First-principles data

With r²SCAN+rVV10, we obtain for IO2 (P2_1/c, #14) an elastic constant (C11) of 49.1 GPa, an elastic constant (C12) of 13.1 GPa, an elastic constant (C13) of 20.4 GPa, an elastic constant (C22) of 58.8 GPa, an elastic constant (C23) of 21.4 GPa and an elastic constant (C33) of 68.9 GPa.
With r²SCAN+rVV10, we obtain for C12H7CuN6O2 (P21) an elastic constant (C44) of 6.6 GPa, an elastic constant (C55) of 10.8 GPa, an elastic constant (C66) of 11.2 GPa, an elastic constant (C15) of 1.4 GPa, an elastic constant (C25) of -3.4 GPa and an elastic constant (C35) of 10.6 GPa.